First-principles data

## LaNi2Ga in R-3m, (11-20) surface, 12.4 Å film
r2SCAN+rVV10 results
surface energy: 1.57 J/m2

## UCoP2 in P4/nmm, (100) surface, 7.3 Å film
PBEsol+SOC results
remark: doubtful
surface energy: 1.75 J/m2

## MgSnP (0001) surface in R-3m, #166, film 9.1 angstroms in thickness
DFT-HSE06 results
remark: doubtful: it includes the strain energy of another functional's geometry
surface energy: 0.29 J/m2

## BaCaSi (010) surface in Pnma, #62, film 10.0 angstroms in thickness
rMS-RPBEl results
remark: doubtful: it includes the strain energy of another functional's geometry
surface energy: 0.59 J/m2

## KCNSe (010) surface in P21/c, #14, film 7.5 angstroms in thickness
DFT-PBEsol results
surface energy: 0.11 J/m2

## V5Cr in Cmmm, (100) surface, 8.3 Å film
DFT-HSE06 results
remark: doubtful: it includes the strain energy of another functional's geometry
surface energy: 2.79 J/m2

## Y5RuIr4 in P4/mmm, (101) surface, 13.3 Å film
GAM results
remark: doubtful: it includes the strain energy of another functional's geometry
surface energy: 2.11 J/m2

## Pd8Si2S (110) surface in C2/m, #12, film 11.5 angstroms in thickness
DFT-HSE06 results
remark: doubtful: it includes the strain energy of another functional's geometry
surface energy: 1.29 J/m2